DFT results

compound & system & method & remark & result \\
\hline
near-interface Ga vacancy with 2 added H in an amorphous HfO₂/amorphous InGa₃Zn₂O₈ stack & at a depth of 3.0 Å in amorphous InGa₃Zn₂O₈ from interface 1 & HISS & one site in one model; includes a wider rearrangement of the stack; the passivant doesn't stay bonded at the defect; an unsure charge correction; not checked against measurements & E_reaction (passivation, H₂ reservoir) at E_F = E_midgap of amorphous InGa₃Zn₂O₈, negative for exothermic -4.72 eV \\
near-interface Al_Zn plus H in an a-Al₂O₃/a-InGaZn₄O₇ stack & at a depth of 2.3 Å in amorphous InGaZn₄O₇ from interface 1 & r2SCAN meta-GGA & one site in one model; not checked against measurements & E_reaction (passivation, H₂ reservoir) at E_F = E_midgap of amorphous InGaZn₄O₇, negative for exothermic -1.17 eV \\
Sn on In's site with added H near the interface of amorphous Al2O3 on amorphous In3GaZn2O8 & 2.4 Å into the amorphous In3GaZn2O8 from interface 1 & HSE06 hybrid DFT & one site in one model; not checked against measurements & E_reaction (passivation, H₂ reservoir) at E_F = E_midgap of amorphous In₃GaZn₂O₈, negative for exothermic -1.87 eV \\
an O vacancy with added H near the interface of amorphous HfO2 on amorphous SiO2 & 0.3 Å into the amorphous HfO2 from interface 1 & HSE06 hybrid DFT & one site in one model; a lower structure may be missing; not checked against measurements & E_reaction (passivation, H₂ reservoir) at E_F = E_midgap of amorphous HfO₂, negative for exothermic -0.54 eV \\
Si₂N dangling-bond center near the Si(001)–Si₂N₂O interface after H addition & at a depth of 4.7 Å in amorphous Si₂N₂O from interface 2 & HISS & one site in one model; a lower structure may be missing; not checked against measurements & passivation energy relative to H₂ molecules (negative if exothermic) with the Fermi level at Si midgap -2.15 eV \\
As on Ga's site with added H near the interface of Al2O3 on As-terminated In0.5Ga0.5As(001) & in the In₀.₅Ga₀.₅As, 8.3 Å away from interface 1 with Al₂O₃, top (001) face, arsenic termination & r2SCAN meta-GGA & one site in one model; the passivant doesn't stay bonded at the defect; not checked against measurements & defect passivation energy with a reservoir of H₂ molecules and a mid-gap Fermi level in In₀.₅Ga₀.₅As (negative for an exothermic reaction) 0.21 eV \\
near-interface Si_Zn plus H in an a-HfO₂/a-InGaZn₄O₇ stack & at a depth of 2.3 Å in amorphous InGaZn₄O₇ from interface 1 & HSE06 hybrid DFT & one site in one model; not checked against measurements & E_reaction (passivation, H₂ reservoir) at E_F = E_midgap of amorphous InGaZn₄O₇, negative for exothermic -1.38 eV \\
V_O + H near the interface of a-SiO₂ on a-InGaZnO₄ & at a depth of 6.4 Å in amorphous InGaZnO₄ from interface 1 & HSE06 hybrid DFT & one site in one model; a nearby site is lower; a lower state of another sort isn't counted; a lower structure may be missing; the passivant doesn't stay bonded at the defect; includes a wider rearrangement of the stack; an unsure charge correction; not checked against measurements & E_reaction (passivation, H₂ reservoir) at E_F = E_midgap of amorphous InGaZnO₄, negative for exothermic -2.75 eV \\
Si dangling bond (backed by three N) with added H near the interface of SiO2 on Si3N4 (model 2) & at a depth of 5.4 Å in amorphous Si₃N₄ from interface 1 & r2SCAN meta-GGA & one site in one model; the defect moves or rebonds away from this site; a lower structure may be missing; not checked against measurements & E_reaction (passivation, H₂ reservoir) at E_F = E_midgap of amorphous Si₃N₄, negative for exothermic -0.23 eV \\
P on Si's site with added H near the interface of SiO2 on Si(001) & 3.7 Å into the Si from interface 1 & r2SCAN meta-GGA & one site in one model; not checked against measurements & passivation energy relative to H₂ molecules (negative if exothermic) with the Fermi level at Si midgap 0.79 eV \\
Si vacancy with added 2 H near the interface of SiO2 on 4H-SiC(11-20) & Δz = 2.3 Å into 4H-SiC from interface 1 & HSE06 hybrid DFT & one site in one model; the defect moves or rebonds away from this site; not checked against measurements & ΔE_rxn of passivation by atom exchange with molecular H₂ (< 0 if exothermic, mid-gap Fermi level in 4H-SiC) -2.18 eV \\
V_O + 2 H near the a-HfO₂/a-In₂O₃ interface & at a depth of 1.3 Å in amorphous In₂O₃ from interface 1 & r2SCAN meta-GGA & one site in one model; a nearby site is lower; a lower state of another sort isn't counted; a lower structure may be missing; the passivant doesn't stay bonded at the defect; not checked against measurements & E_reaction (passivation, H₂ reservoir) at E_F = E_midgap of amorphous In₂O₃, negative for exothermic -2.35 eV \\
near-interface Hf_Ga plus H in an a-Al₂O₃/a-InGaZnO₄ stack & at a depth of 3.8 Å in amorphous InGaZnO₄ from interface 1 & HISS & one site in one model; includes a wider rearrangement of the stack; not checked against measurements & E_reaction (passivation, H₂ reservoir) at E_F = E_midgap of amorphous InGaZnO₄, negative for exothermic -2.37 eV \\
dangling bond on a Ge atom back-bonded to three Ge atoms, with H added, near the interface between SiO₂ and Ge(001) & 0.7 Å deep in Ge, measured from interface 1 & HSE06 hybrid DFT & one site in one model; a lower structure may be missing; not checked against measurements & passivation energy relative to H₂ molecules (negative if exothermic) with the Fermi level at Ge midgap -0.46 eV \\
near-interface Ge_In plus H in an a-HfO₂/a-In₃GaZn₂O₈ stack & at a depth of 3.3 Å in amorphous In₃GaZn₂O₈ from interface 1 & HISS & one site in one model; its depth differs with its charge; not checked against measurements & E_reaction (passivation, H₂ reservoir) at E_F = E_midgap of amorphous In₃GaZn₂O₈, negative for exothermic -1.39 eV \\
O dangling bond (backed by one Hf) with added H near the interface of amorphous HfO2 on monolayer WSe2 & at a depth of 1.3 Å in amorphous HfO₂ from interface 1 & HISS & one site in one model; a lower structure may be missing; not checked against measurements & passivation reaction energy (negative if exothermic) exchanging atoms with H2 molecules (Fermi level at mid-gap of monolayer WSe2) -2.38 eV \\